Calculated properties

AlB5N6 (Pm) by rev-vdW-DF2 → calculated electronic band gap 2.04 eV
cubic NiPd intermetallic (Pm3̄m) by DFT-PBEsol → V/N 12.7 Å³/atom
HfSiO4 (I-4m2) by DFT-PBEsol → calculated electronic band gap 4.06 eV; vs experiment: HfSiO4 (amorphous): band gap 6.0 eV
orthorhombic GaC₂N (Pmm2) by PET-OMat-S (machine-learned potential) → V/N 8.6 Å³/atom
rutile WO2 (P42/mnm) by DFT (LDA) → density of electronic states g(E) within roughly 0.2 eV on either side of the Fermi level 0.283 states/eV per atom
tetragonal MnCoPt intermetallic (I4mm), biaxial ε∥ = +1%, (100) plane by DFT-PBEsol → net magnetization 0.00 μ_B/atom
rhombohedral HgZnSTe (R3m) by revPBE+D3(BJ) → calculated electronic band gap 0.00 eV
orthorhombic Al₃NPAs (Imm2) by DFT-HSE06 → calculated electronic band gap 1.23 eV
rhombohedral Ta₂Nb₂C₃Si (R3m), uniaxial strain ∥ [0001]: +1.5%, transverse dimensions constant by DFT (LDA) → density of electronic states g(E) within roughly 0.2 eV on either side of the Fermi level 0.512 states/eV per atom, energy relative to the unstrained structure 3.225 meV atom⁻¹, applied uniaxial stress (σ > 0 for tension) 5.638 GPa
Cd2HgTe3 (C222) by DFT-PBE → maximum first-shell bond length around tellurium 2.881 Å
tetragonal InGaPAs (P4̄m2) by GFN1-xTB (tight binding) (remark: without LO-TO splitting) → highest optical phonon frequency at Γ 358 cm-1
RuMoN (P4/nmm) by DFT-r2SCAN → calculated electronic band gap 0.00 eV
trigonal In₂YAlN₄ (indium yttrium aluminum nitride) (P3m1) by DFT-PBE → directional harmonic mean hole mass ⟨1/mh*⟩⁻¹ 0.338 m_e, Hill-averaged shear modulus GH 44.15 GPa, VRH-averaged elastic modulus E 118.7 GPa, elastic modulus C11 196.3 GPa, elastic modulus C12 89.28 GPa
SnPtSe4, sheet, +0.75% biaxial strain in its plane by optB88-vdW → IP 5.74 eV
rhombohedral MoSeTe (R3m) by PET-OMat-S+D3(BJ) (machine-learned potential) → bulk modulus 58 GPa
rhombohedral Al₂CTe (R3m), +3% [11̄00]/[0001] shear strain by DFT-HSE06 → calculated electronic band gap 0.34 eV
cubic Sr₂CuTeO₆ (Fm3̄m) by DFT-PBE (remark: doubtful: a missing or small moment may come from starting with too little spin, or none) → density of electronic states g(E) within roughly 0.2 eV on either side of the Fermi level 0.356 states/eV per atom
monoclinic ordered Sn₀.₂₅Ge₀.₁₂₅Si₀.₆₂₅ (Cm), uniaxial strain ε = +0.8% along [001] by DFT-PBEsol → lattice parameter a 8.057 Å, cell length b 8.115 Å, cell length c 5.788 Å, crystallographic density Dx 3.953 g/cc, nearest-neighbor distance averaged over all atoms 2.445 Å, minimum first-shell distance around Sn 2.555 Å
alpha-NaAlO₂ by DFT-PBE → εs 8.8
hexagonal WSSe (P6̄m2) by PBE+D3(BJ) → lattice parameter a 3.212 Å, cell length c 12.45 Å, crystallographic density Dx 8.800 g/cc, nearest-neighbor distance averaged over all atoms 2.472 Å, minimum first-shell distance around Se 2.523 Å, maximum first-shell bond length around selenium 2.523 Å
tetragonal Al₃AsSb₂ (P4̄m2) by DFT-PBE (remark: without LO-TO splitting) → highest optical phonon frequency at Γ 342 cm-1
cubic Ge₃N₄ (I4̄3d), biaxial ε∥ = -0.75%, (111) plane by DFT-PBEsol → lattice parameter a 6.782 Å, crystallographic density Dx 5.834 g/cc, nearest-neighbor distance averaged over all atoms 1.840 Å, minimum first-shell distance around N 1.839 Å, maximum first-shell bond length around nitrogen 1.845 Å, εzz (z normal to the (111) plane) 0.352 %; vs experiment: unstrained Ge3N4 (rhombohedral, R-3): density 5.25 g/cm³ (pycnometry)
orthorhombic LaZrNO₂ (I2₁2₁2₁) by DFT-r2SCAN → ΔEf -3.12 eV atom⁻¹
monoclinic NaV₄O₁₀ (sodium vanadium oxide) (C2/m) by PBE+U → ΔEf -2.33 eV atom⁻¹